DFT results

According to r2SCAN+rVV10, HfCl4 adsorbed on a full inhibitor layer of imidazole (bound by imidazole → C3H3N2* + ½ H2; 4.4 per nm²) on bare Ru(0001) surface (1.57 nm² cell) has a shortest distance from the molecule's Hf to an inhibitor's N of 2.22 Å, a height of the precursor's Hf above the undisturbed layer's top heavy atom of 1.4 Å and a net Bader charge of the adsorbed molecule of -0.11 e.
According to r2SCAN+rVV10, a full inhibitor layer of aniline (bound by aniline → C6H6N* + ½ H2) on 0.50 ML O/W(110) in the (2×1) phase (3-fold hollow sites) (1.70 nm² cell, 3.5 molecules per nm²) has a work function of 3.99 eV.
At the transition-state theory on r2SCAN+rVV10 level, the reaction Mo(cht)(CO)3 → Mo(cht)(CO)2* + CO* (Mo(cht)(CO)3 = tricarbonyl(cycloheptatriene)molybdenum) at a full inhibitor layer of trimethoxy(propyl)silane (bound by Si(nPr)(OMe)3 → SiC5H13O2* + CH3O*; 1.7 per nm²) on bare TiN(100) surface (1.78 nm² cell, gas at 10 Pa) (remark: not checked against measurements; the top may be a constrained point on the way into the layer; with estimated vibrations) shows a log10 of the prefactor of the reaction from the adsorbed state in s⁻¹ (250 °C) of 13.1 and a log10 of the rate constant of the reaction from the adsorbed state in s⁻¹ (250 °C) of -2.3.
At the transition-state theory on r2SCAN+rVV10 level, the reaction O-H* + Hf(NMe2)4 → O-Hf(NMe2)3* + HNMe2 (Hf(NMe2)4 = tetrakis(dimethylamido)hafnium) at a full inhibitor layer of butyltrihydroxysilane (bound by Si(nBu)(OH)3 + OH* → SiC4H11O3* + H2O; 4.2 per nm²) on amorphous HfO2 surface bearing 6.7 OH groups per nm² (1.19 nm² cell, gas at 10 Pa) (remark: not checked against measurements; from a constrained structure, not a true saddle; one patch of a glass that a learned potential made; other bonds change too; the final products' energy is unknown; the reference layer relaxed to a lower form; with estimated vibrations) shows a log10 of the net rate per site in s⁻¹, ignoring competing reactions (150 °C) of -63.1, a log10 of the net rate per site in s⁻¹, ignoring competing reactions (250 °C) of -52.1 and a log10 of the net rate per site in s⁻¹, ignoring competing reactions (350 °C) of -44.5.
According to r2SCAN+rVV10, H2 adsorbed on methylated amorphous SiO2 (a model of SiOCH), with 2.8 Si-CH3 and 1.4 OH per nm², carrying the product of O-H* + Ru(acac)2(CO)2 → O-Ru(acac)(CO)2* + Hacac (1.45 nm² cell) (remark: not checked against measurements; one patch of a glass that a learned potential made; the slab may have a lower form) has a molecular adsorption energy (negative if bound) of -0.54 eV.
At the transition-state theory on HSE06-D3(BJ)//r2SCAN+rVV10 level, Si3H8 adsorbed on Si0.5Ge0.5(100)-(2×1) slab with one Cl adsorbed on each atom of the surface dimers (1.22 nm² cell, gas at 10 Pa) (remark: not checked against measurements; one random arrangement of the alloy) shows a log10 of the equilibrium fractional coverage by the intact molecule, ignoring reactions (250 °C) of -8.7.
According to r2SCAN+rVV10, tetrakis(dimethylamido)hafnium adsorbed on a full inhibitor layer of acetic acid (bound by AcOH + OH* → C2H3O2* + H2O; 4.5 per nm²) on hydroxylated m-ZrO2(-111), bridging OH coverage 4.5 nm⁻² (1.33 nm² cell) has a shortest distance from the molecule's Hf to an inhibitor's O of 2.38 Å, a height of the precursor's Hf above the undisturbed layer's top heavy atom of 1.1 Å and a net Bader charge of the adsorbed molecule of 0.01 e.
According to transition-state theory on optB88-vdW//r2SCAN+rVV10, the reaction C2F3O2* + H2 → CF3COOH + H* at a full inhibitor layer of CF3COOH (bound by CF3COOH → C2O2F3* + ½ H2; 6.1 per nm²) on bare Cu(111) surface (1.48 nm² cell, gas at 10 Pa) (remark: r2SCAN+rVV10 missed its lab check on layers' densities and losses) has a log10 of the net rate per site in s⁻¹, ignoring competing reactions (150 °C) of -6.7, a log10 of the net rate per site in s⁻¹, ignoring competing reactions (250 °C) of -4.9, a log10 of the net rate per site in s⁻¹, ignoring competing reactions (350 °C) of -3.7 and a log10 of the net rate per site in s⁻¹, ignoring competing reactions (450 °C) of -2.8.
According to transition-state theory on HSE06-D3(BJ)//r2SCAN+rVV10, the reaction O-H* + Ru(C6H6)(chd) → O-Ru(C6H6)(chd·H)* (Ru(C6H6)(chd) = (benzene)(1,3-cyclohexadiene)ruthenium) on OH- and NH-terminated β-Si3N4(0001) (6.0 OH/nm², 6.0 NH/nm²) (1.50 nm² cell, gas at 10 Pa) (remark: r2SCAN+rVV10 missed its lab check on sticking probabilities; a lower path may exist; the saddle may be that of another motion; the slab has a lower form) has a Arrhenius activation energy of the reaction from the adsorbed state (250 °C) of 0.82 eV, a log10 of the rate constant of the reaction from the adsorbed state in s⁻¹ (250 °C) of 4.6, a log10 of the reverse rate constant in s⁻¹ (250 °C) of 12.0 and a log10 of the forward rate per site in s⁻¹, ignoring the reverse reaction (250 °C) of -2.9.
At the RPBE//r2SCAN+rVV10 level, the reaction Zr(NMe2)4 → C8H23N4Zr* + H* (by C-H scission; Zr(NMe2)4 = tetrakis(dimethylamido)zirconium) on disordered RuO2 layer on Ru(0001), with 3.8 OH per nm² (a model of ruthenium's native oxide) (1.57 nm² cell) (remark: r2SCAN+rVV10 missed its lab check on barriers; includes a change of the surface's moments; includes a rearrangement of the surface; its electronic state is in doubt; one patch of a glass that a learned potential made) shows an activation barrier (from the adsorbed state) of 1.58 eV.
According to transition-state theory on optB88-vdW//r2SCAN+rVV10, the reaction Mo(PhEt)2 → Mo(PhEt)* + PhEt (Mo(PhEt)2 = bis(ethylbenzene)molybdenum) on F-terminated amorphous Al2O3 (7.2 F nm⁻²) (2.22 nm² cell, gas at 10 Pa) (remark: not checked against measurements; a structure isn't fully relaxed; one patch of a glass that a learned potential made; the slab has a lower form) has a Arrhenius activation energy of desorption of the gaseous product (250 °C) of 0.64 eV and a log10 of the rate constant of desorption of the gaseous product in s⁻¹ (250 °C) of 11.1.
At the optB88-vdW//r2SCAN+rVV10 level, the reaction MoCl5 → MoCl4* + Cl* at a full inhibitor layer of 3-hexyne (bound by hexyne + H* → C6H11*; 2.8 per nm²), less one molecule per cell, on (0001) surface of wurtzite CoO bearing 5.7 bridging OH groups per square nanometre, representing cobalt native oxide (1.40 nm² cell) (remark: not checked against measurements; this method nearly closes the oxide's gap) shows a transition-state energy (relative to the separated reactants) of -2.78 eV, an activation barrier (from the adsorbed state) of 0.03 eV and a shift of the transition-state energy by the inhibitor (inhibited less uninhibited surface, each at its best site) of 1.18 eV.